RPBE//r2SCAN+rVV10 gives the reaction SbH3(g) → SbH2* + H* (dissociative adsorption) at the two atoms of one dimer (bare Ge and bare Ge) on otherwise H-passivated Ge(001)-2×1 surface (2.56 nm² cell) (remark: r2SCAN+rVV10 missed its lab check on barriers) an activation barrier relative to the adsorbed state of 0.42 eV, a ΔE‡ measured from the infinitely separated reactants of 0.22 eV and a reverse reaction barrier of 1.57 eV.